{"formula": "ferroelectric orthorhombic hafnia", "case": "native oxygen interstitial paired with a native oxygen interstitial (Oᵢ–Oᵢ), charge +1, spin 1/2, about C1 symmetry, nucleus: O with 1 O at 1.43 Å and 3 Hf at 2.08 to 2.73 Å, part of the defect, 3.19 Å from the atom with the most spin", "xc": "HSE06", "remark": "this charge is never the stable one; the electron may be partly the host's own", "principal ¹⁷O hyperfine value (smallest in size) [MHz]": 1.40, "principal ¹⁷O hyperfine value (middle in size) [MHz]": 1.51, "principal ¹⁷O hyperfine value (largest in size) [MHz]": -15.2, "core-polarization part of the isotropic ¹⁷O hyperfine coupling [MHz]": 4.50}